Calculated properties

According to PBEsol, the band of the umbrella of CH3 bonded to Si (2 modes per cell) at the reacting site after the step SiMe2(NMe2)2 → SiMe2(NMe2)* + NMe2* on bare α-Al2O3(0001) (1.4 nm² cell) (remark: not checked against measurements; other bonds also changed, which the equation doesn't show; the product may have lower forms; rough, from few k-points) has an IIR per cell (in-plane, x + y) of 61 km/mol.

At the HSE06 level, Ti on Zr's site next to a vacancy of O in monoclinic ZrO2 [P21/c] (in its lowest form at each charge) (remark: the supercell may bias an open shell's anisotropy; not checked against measurements) shows a hydrostatic strain-induced shift in formation energy for charge state q = 0 at ΔV/V = -1.5% of -77 meV, a hydrostatic strain-induced shift in formation energy for charge state q = 0 at ΔV/V = +1.5% of 74 meV, a strain-induced shift in formation energy under -2% in-plane biaxial strain on (001), charge state q = 0 of -118 meV, a strain-induced shift in formation energy under +2% in-plane biaxial strain on (001), charge state q = 0 of 45 meV, a change in defect formation energy at -1% strain under uniaxial stress along [100], charge state 0 of -10 meV and a change in defect formation energy at +1% strain under uniaxial stress along [100], charge state 0 of 7 meV.

According to transition-state theory on rev-vdW-DF2//r2SCAN+rVV10, the reaction O-V(NMe2)3* + H2O → O-V(NMe2)2(OH)* + HNMe2 (co-reactant's ligand exchange; following O-H* + V(NMe2)4 → O-V(NMe2)3* + HNMe2; the grafted V is bonded to one O of the surface) on α-cristobalite SiO2(101) surface with a single-silanol density of 4.9 nm⁻² (cell cross-section 1.63 nm² parallel to the surface) (remark: r2SCAN+rVV10 missed its lab check on barriers; the products lie above the transition state; the reference surface isn't in its lowest form; the reference surface relaxed to a lower form) has a lg(r/s⁻¹) per free surface site, gas → TS, 1 Torr, 100 °C of 3.0, a lg(r/s⁻¹) per free surface site, gas → TS, 1 Torr, 200 °C of 2.6, a lg(r/s⁻¹) per free surface site, gas → TS, 1 Torr, 300 °C of 2.3, a lg(r/s⁻¹) per free surface site, gas → TS, 1 Torr, 400 °C of 2.1, a log10 of the rate constant in s⁻¹ from the adsorbed state at 100 °C of 8.2 and a log10 of the rate constant in s⁻¹ from the adsorbed state at 200 °C of 9.0.

According to rev-vdW-DF2, the reaction SiCl4* → SiCl3* + Cl* on Si-terminated IrSi(011) (axes b < a < c) precovered with 3.8 PF3 per nm² (1.57 nm² of surface per periodic cell) (remark: this method missed its lab check on clean surfaces' barriers) has a reaction barrier measured from the adsorbed reactant of 1.47 eV, a transition-state energy relative to the gas-phase reactant of 1.07 eV and a difference in gas-referenced transition-state energy between the covered and clean surfaces (covered − clean) of 0.72 eV.

According to binary-encounter-Bethe (BEB) theory on G0W0 levels//ωB97X-D3(BJ), gaseous SiH2(NEt2)2 (name: bis(diethylamino)silane (BDEAS)) (remark: not checked against measurements) has a σ_ion (total, electron impact, 70 eV) of 32.8 Å², a σ_ion (total, electron impact, 100 eV) of 31.7 Å², a σ_ion (total, electron impact, 200 eV) of 24.9 Å², a σ_ion (total, electron impact, 500 eV) of 14.4 Å² and a σ_ion (total, electron impact, 1000 eV) of 8.70 Å².

At the transition-state theory with Eckart tunneling on r2SCAN-D4//ωB97X-D3(BJ) level, the gas-phase abstraction Ru(cymene)(chd) + CH3 → Ru(cyclo[C(CH(CH3)2)CHCHC(CH2)CHCH])(chd) + CH4 (chd: 1,3-cyclohexadiene, cymene: p-cymene) (remark: not checked against measurements) shows a log₁₀ of the rate coefficient in cm³ molecule⁻¹ s⁻¹ at 100 °C in the high-pressure limit of -17.1, a log₁₀ of the rate coefficient in cm³ molecule⁻¹ s⁻¹ at 200 °C in the high-pressure limit of -16.5, a log₁₀ of the rate coefficient in cm³ molecule⁻¹ s⁻¹ at 300 °C in the high-pressure limit of -16.1 and a log₁₀ of the rate coefficient in cm³ molecule⁻¹ s⁻¹ at 400 °C in the high-pressure limit of -15.7.

According to rev-vdW-DF2, the band of the C-C stretch of CH bonded to two C and Ru (the 3rd highest in wavenumber of 4 such; one mode per cell) at the reacting site after the step RuCp2 → Ru(C5H5)* + C5H5* on Ru(0001) covered by a quarter monolayer of hcp-hollow O in a (2×2) structure (cell covering 1.0 square nanometres) (remark: another conformer than in r2SCAN+rVV10; the product may have lower forms) has a bond length averaged over the stretching bonds of 1.435 Å.

At the r2SCAN+rVV10 level, one H2 molecule in vitreous Zr2Al2O7 (energetically preferred site in one glass model, centered 2.38 Å from the nearest atom of the unperturbed network, closest approach H–O at 2.11 Å) (remark: not checked against measurements; a learned potential made the glass; for the intact gas, which may also react with the glass) shows an insertion energy (from the gas phase, negative when bound) of 0.11 eV and a zero-point correction to the dissolution energy of 0.15 eV.